Calculations on the band of the bend of OH bonded to three La (one mode per cell) at the reacting site after the step O-H* + SiMe3(NMe2) → O-SiMe3* + HNMe2 on hydroxylated hexagonal La2O3(0001) surface with 10.0 OH/nm² (simulation cell of 1.2 nm²) with rev-vdW-DF2 (remark: such values missed their lab check in r2SCAN+rVV10; one of several forms of this termination; the product may have lower forms) yield a harmonic vibrational frequency of 512 1/cm. With GGA-PBEsol, we obtain for the band of the O-H stretch of OH bonded to Al (2 modes per cell) at the reacting site before the step Al-O-H* + HfCl4 → Al-O-HfCl3* + HCl (earlier: AlMe3 monomer binds at O-H and loses Me as CH4, then H2O replaces the grafted group's Me with OH, releasing CH4 (twice)) on low-cristobalite SiO2(101) (single-silanol coverage: 4.9 nm⁻²) (simulation cell of 1.6 nm²) (remark: such values missed their lab check in r2SCAN+rVV10) a mean harmonic wavenumber weighted by IR intensity of 3784 1/cm. With rev-vdW-DF2, we obtain for the band of the N-H stretch of weakly hydrogen-bonded NH bonded to three Al (the lower in wavenumber of 2 such; one mode per cell) at the reacting site after the step O-H* + MoO2Cl2 → O-MoO2Cl* + HCl on AlN(10-10) with OH and H coadsorbed one per site on all first-layer Al and N atoms respectively (simulation cell of 0.9 nm²) (remark: the product may have lower forms) a harmonic vibrational frequency of 3232 1/cm. Calculations on the (Vac(Ge)–H(i)) defect complex in α-quartz GeO2 (charge -1, C1 symmetry, local vibrational mode: the highest of 5, mainly a stretch of O-H) with r²SCAN (remark: rough, as the stretch pulls hard on its neighbours) yield a harmonic frequency of 2812 1/cm, an ω_harm (72-site cell, 1 k-point) of 2752 1/cm, an ω_harm (defect H → D) of 2056 1/cm and a harmonic frequency ω with an O atom 1.02 Å away from the defect's H labeled as ¹⁸O instead of ¹⁶O of 2802 1/cm. Calculations on the band of the Ga-O stretch of OH bonded to Ga (one mode per cell) at the reacting site after the step O-Si(SiCl3)Cl2* + H2O → O-Si(SiCl3)Cl(OH)* + HCl (earlier: Si2Cl6 binds at O-H and loses Cl as HCl; SiCl3 = trichlorosilyl) on a-InGaZnO4 terminated by OH at an areal density of 6.9 nm⁻² (simulation cell of 1.2 nm²) with GGA-PBEsol (remark: such values missed their lab check in r2SCAN+rVV10; one small patch, and a learned potential made the glass; another conformer than in r2SCAN+rVV10; the product may have lower forms) yield a harmonic vibrational frequency of 565 1/cm. With r2SCAN+rVV10, we obtain for the band of the Ga-Cl stretch of Cl bonded to Ga (one mode per cell) at the reacting site after the step MoO2Cl2 → MoO2Cl* + Cl* on uncovered GaN(10-10) (simulation cell of 1.0 nm²) (remark: the product may have lower forms) a harmonic vibrational frequency of 401 1/cm. Calculations on the band of the Si-C stretch of CH3 bonded to Si (one mode per cell) at the reacting site after the step SiHMe3 → SiMe3* + H* on bare Ru(0001) surface (simulation cell of 1.0 nm²) with GGA-PBEsol (remark: such values missed their lab check in r2SCAN+rVV10; the product may have lower forms) yield a harmonic vibrational frequency of 656 1/cm. Calculations on the (C(As)–Sn(In)) defect complex in CuAu-I ordered InGaAs2 (In and Ga in alternate (001) planes (the real alloy is mostly random), charge 0, Cs symmetry, local vibrational mode: the 2nd highest of 3) with r²SCAN yield a harmonic frequency of 519 1/cm, an ω_harm (64-site cell, 1 k-point) of 526 1/cm and an ω_harm (¹²C → ¹³C at the defect's C) of 500 1/cm. Calculations on the band of the symmetric Si-N stretch of N bonded to Hf and two Si (one mode per cell) at the reacting site after the step N-HfCl(NH2)2* + NH3 → N-Hf(NH2)3* + HCl (earlier: HfCl4 binds at N-H and loses Cl as HCl, then NH3 replaces the grafted group's Cl with NH2, releasing HCl (twice)) on β-Si3N4(0001) with 6.0 NH2/nm² and 6.0 NH/nm² (simulation cell of 1.5 nm²) with r2SCAN+rVV10 (remark: such values missed their lab check in r2SCAN+rVV10; the product may have lower forms; less sure, as it couples to atoms that were held) yield a harmonic vibrational frequency of 828 1/cm. Calculations on B on Si's site next to interstitial O in 4H-SiC [P63mc] (4H polytype, charge 0, C1 but nearly Cs symmetry, local vibrational mode: the 3rd highest of 3) with HSE06 at r2SCAN's lattice (remark: may lie within the host's longitudinal optical band) yield a harmonic frequency of 1027 1/cm. Calculations on the band of the up-and-down vibration of H bonded to three Mo (mixed with the in-plane vibration of H bonded to three Mo; one mode per cell) at the reacting site after the step Me* → CH2* + H* (earlier: Me is adsorbed alone) on bare Mo(110) surface (simulation cell of 1.1 nm²) with GGA-PBEsol (remark: such values missed their lab check in r2SCAN+rVV10; the product may have lower forms) yield a harmonic vibrational frequency of 1212 1/cm. Calculations on the (N(S)–Ta(W)) defect complex in 2H-WS2 (2H polytype, at the measured lattice, charge 0, Cs symmetry, local vibrational mode: the highest of 4) with HSE yield a harmonic frequency of 645 1/cm.